* a single Cu adatom on Al(111) with Si in a quarter of its top layer: transition-state theory on PBEsol with r2SCAN+rVV10's prefactor (remark: not checked against measurements; the adatom is metastable, as it's lower once it enters or rearranges the surface; it's partly embedded in the top layer; the added element's arrangement is assumed; the prefactor is assumed, and may be tenfold off; only a scale, as the barrier is under 3 kT) Γ_ex per path for adatom exchange with a surface atom at 250 °C 3.4e+11 s⁻¹, Γ_ex per path for adatom exchange with a surface atom at 400 °C 5.9e+11 s⁻¹
* a-Ga-Zn-O (cation ratio Ga:Zn = 1:5), Ga atom (neighbours O at 1.83, 1.85 and 1.86 Å; nearest metal Zn at 2.70 Å; 1.56 Å from the defect) with the most spin in its sphere at an O vacancy with one H 3.4 Å away (charge 0; as H on metal; the missing O was bonded to 1 Ga and 3 Zn; the metals nearest to the vacant site are Ga at 1.6 Å, Zn at 1.9 Å, Zn at 2.4 Å, Zn at 2.5 Å and Zn at 3.3 Å): DFT (r2SCAN) (remark: a learned potential made the glass; the structure isn't a minimum in HSE06; this form is never the stable one in HSE06) s-channel spin population in the atom's projector augmented-wave sphere 0.065 electrons, n_p↑ − n_p↓ within the atomic PAW sphere 0.104 electrons, d component of the site-projected spin magnetisation (PAW sphere) 0.011 electrons
* Si–Ge oxidation by HO2⁻(aq) in SiGe modeled as the SiH2(GeH3)-GeH3 cluster, no further explicit waters, etchant at 1 mol/L, multistep oxidation: r2SCAN-D4/SMD//B3LYP-D4 (remark: this method missed its lab check; another path, with a much lower barrier, may be taken instead; with so few waters the barrier may be far off; ωB97M-V's barriers for Ge and SiGe are far above those from measured etch rates) activation free energy at 25 °C (largest rise from the reactants or any earlier minimum) 26.1 kJ/mol, log10(k_Eyring/s⁻¹) per bond at 25 °C with 1 mol/L etchant 8.2
* H interstitial in amorphous In-Ga-Zn-O (In:Ga:Zn = 1:2:1), 171-atom sample no. 2: HISS + transition-state theory with r2SCAN prefactors (remark: a learned potential made the glass; the activation energy is too high, to judge by measurements) activation energy E_a for diffusion of the defect with charge +1 between 100 and 400 °C 1.24 eV, log₁₀(D₀ / cm² s⁻¹) for charge state +1, 100–400 °C -1.9
* reaction Al(CH3CH(CH2)CH3)3* + Ni(tmeda)Cl2* → Al(CH3CH(CH2)CH3)3Cl* + Ni(tmeda)Cl* on Al-terminated Ni2Al3(10-11), tmeda: tetramethylethylenediamine: harmonic transition-state theory on rev-vdW-DF2 (remark: this method missed its lab check on barriers; the barrier may be far too high, as the path may not begin at the reactant's lowest pose; only an estimate, as no saddle converged) log10 k_fwd (s⁻¹ per site, unit coverages) at 200 °C 9.0, log10 k_fwd (s⁻¹ per site, unit coverages) at 300 °C 9.8, log10 k_fwd (s⁻¹ per site, unit coverages) at 400 °C 10.4, base-10 logarithm of the per-site reverse rate constant in s⁻¹ at 300 °C and unit coverages 6.3
* bare Cu(111), C atom (bonded to 2 H, N and C; one of 4 alike) of intact adsorbed SiH2(NEt2)2, coverage 0.67 per nm²: PBEsol ΔSCF on r2SCAN+rVV10 geometries (remark: its lab check passed, but had no case like this) C 1s core-level binding energy (CLBE, Fermi-level reference, aligned to one measured peak) 285.85 eV
* Gd- and F-doped o-ZrO2 (Pca2₁), Gd on 12.5% of cation sites and F on 6.25% of anion sites, stress-free, one quasi-random Zr28Gd4O60F4 cell, uniform polarization reversal through the tetragonal structure: DFT (LDA) (remark: not checked against measurements; the tetragonal structure is distorted) ferroelectric switching barrier 58.2 meV per formula unit, energy of the switched state relative to the initial state, with the dopant sites unchanged 20.6 meV per formula unit, ½ΔP on switching, c-axis component 48.8 μC cm⁻²
* amorphous InGaZnO4 slab bearing 6.9 OH per square nanometer of surface, band of the O-H stretch of hydrogen-bonded OH bonded to Ga and In (one mode per cell) at the reacting site before the step O-H* + O-MoO2Cl* → (O)2MoO2* + HCl (earlier: MoO2Cl2 binds at O-H and loses Cl as HCl), 1.2 nm² cell: DFT (PBEsol) (remark: such values missed their lab check in r2SCAN+rVV10; one small patch, and a learned potential made the glass) harmonic frequency 3109 cm⁻¹